Simulation summary

tetradymite-type Sb₂Te₂Se in R-3m | the single-layer tool (HSE06, on r2SCAN+D4's structure) | isolated monolayer bandgap (HSE06) 1.02 eV
Bi2OSe2 in P4/nmm | the single-layer tool (HSE06, on r2SCAN+rVV10's structure) | isolated monolayer bandgap (HSE06) 1.26 eV